First-principles data

DFT-PBEsol predicts that a freestanding sheet of aluminum nitride has a theoretical Eg^dir of 4.144 eV.

DFT-PBEsol gives ZrOs2 (space group P63/mmc) (+2.4% biaxial strain in the (0001) plane) a N(E) within ~0.4 eV of EF of 0.942 states/eV per atom, an E_strain of 24.99 meV/atom and an average in-plane stress (tensile positive) of 9.322 GPa.

DFT-PBE gives orthorhombic nickel germanide (space group Pnma, #62) (-2.4% equibiaxial strain in (100), other strain components zero) a N(E) within ~0.2 eV of EF of 0.278 states/eV per atom.

DFT-PBE gives a freestanding sheet of molybdenum disulfide (remark: without LO-TO splitting) a highest phonon wavenumber at q = 0 (without LO–TO splitting) of 458 cm^-1.

SevenNet-0 (machine-learned potential) gives C2CrTi (space group Fd-3m, #227) a polycrystalline shear wave velocity of 4.349 km/s and a θD^el of 692.2 K.

DFT-r2SCAN predicts that TiSi2O6 (space group C2) (+2% biaxial strain in the (100) plane) has a directional harmonic mean hole mass ⟨1/mh*⟩⁻¹ of 2.575 m_0.

DFT-PBEsol predicts that Ba3O9Ti2Zr (space group P4mm, #99) (-1% axial strain in the [001] direction) has an E_strain of 0.615 meV/atom.

PBE+U predicts that La3Ni2O8Sr (space group Amm2, #38) has a magnetization M of 0.21 Bohr magnetons per atom.

DFT-PBE gives zirconium silicate (space group I-4m2, #119) an E_form of -2.86 eV/atom. In experiments on ZrSiO4 (zircon, I41/amd), the formation enthalpy is -2035.5 kJ/mol (298 K, drop solution calorimetry).

HSE06@PBE gives LiS3Sb (space group R3c, #161) a theoretical VBM–CBM gap of 1.05 eV.

DFT-r2SCAN predicts that TaVO5 (space group Pmm2) (+1.5% shear strain between [010] and [001]) has a CBM effective mass of 2.24 m_0.

MACE-MPA-0 (machine-learned potential) gives Ti4InAlP2 (space group P-6m2) a C44 of 89.84 GPa.

DFT (LDA) predicts that AuGaSe2 (space group P3m1, #156) (at 3 GPa) (remark: doubtful) has an average electron speed at the Fermi level of 2.913 10⁵ m/s.

PBE+U gives Ba3CoSi2O8 (space group P-3m1) a maximum spin magnetic moment on a single atom of 2.760 μB.

DFT-PBEsol gives Co4GaMn2Pb (space group R-3m, #166) a ρ_calc of 10.44 g/cm³, an average distance from each atom to its closest neighbor of 2.415 Å, an a-axis lattice constant of 4.101 Å, a lattice parameter c of 20.39 Å and an average Pb-site bond length (8 nearest neighbors) of 2.582 Å.

DFT-PBEsol gives CN2Ta6 (space group C2/m, #12) (biaxially strained by +1.2% in the (001) plane) a theoretical VBM–CBM gap of 0.00 eV.

DFT-PBE gives Ga2GeTe4 (space group I-4m2, #119) (at 4 GPa) a volume per atom of 26.4 Å³/atom.

DFT (LDA) predicts that lithium niobate (space group C2/m, #12) (remark: doubtful) has a directional harmonic mean hole mass ⟨1/mh*⟩⁻¹ of 1.377 m_0.

DFT-PBEsol predicts that Al5Cu2NiRh2 (space group C2/m, #12) (+0.8% axial strain in the [010] direction) has a N(E) within ~0.2 eV of EF of 0.313 states/eV per atom, an E_strain of 0.584 meV/atom and a uniaxial stress σ (positive in tension) of 1.747 GPa.

DFT-PBE predicts that ordered PbZr0.5Ti0.5O3 (space group Pmm2, #25) (biaxially strained by -2.25% in the (001) plane) has a volume per atom of 14.7 Å³/atom.

GFN1-xTB (tight binding) predicts that ordered WS1.25Se0.75 (space group P3m1, #156) (biaxially strained by -1.5% in the (0001) plane) has a volume per atom of 17.2 Å³/atom.

MACE-MPA-0 (machine-learned potential) predicts that ordered In0.6Al0.4P (space group Imm2, #44) has an E_form of -0.39 eV/atom.

DFT-r2SCAN predicts that Ta2NbBiO10 (space group Pm) (remark: doubtful) has a N(E) within ~0.4 eV of EF of 0.112 states/eV per atom.

WC predicts that a freestanding sheet of SSeZr has a theoretical VBM–CBM gap of 0.57 eV.

HSE06@PBE gives a freestanding sheet of PtSSe3Sn (remark: doubtful) a conduction band minimum below the vacuum level of 4.42 eV.

DFT-PBEsol predicts that Mo2O7Pb3 (space group I4/mmm, #139) has a lowest zone-centre optic mode frequency (negative when imaginary) of -47.69 cm^-1.

DFT-PBEsol gives ordered CuIn0.5Ga0.5Se2 (space group I-4, #82) (+3% equibiaxial strain in (100), other strain components zero) an average distance from each atom to its closest neighbor of 2.477 Å, a shortest Se–X distance (X in the first shell) of 2.442 Å and a maximum first-shell bond length around selenium of 2.650 Å.

PET-MAD-S 1.6 (machine-learned potential) predicts that NbO8Ta2W (space group Imm2, #44) (remark: without LO-TO splitting) has a highest phonon wavenumber at q = 0 (without LO–TO splitting) of 754 cm^-1.

GW (G0W0 from PBEsol) predicts that tin dioxide (space group Fd-3m, #227) has a theoretical VBM–CBM gap of 3.75 eV. As measured, SnO2 (P42/mnm) has a band gap of 3.6 eV (n-type).

DFT-PBEsol gives AsNa3Se4 (space group I-43m, #217) a volume per atom of 24.2 Å³/atom.

r2SCAN+rVV10 predicts that ordered Sn0.625Ge0.375O (space group Cm, #8) has a volume per atom of 16.4 Å³/atom.

vdW-DF-cx predicts that HfZrO4 (space group Pmmn) (-1% biaxial strain in the (001) plane) has a theoretical VBM–CBM gap of 4.20 eV.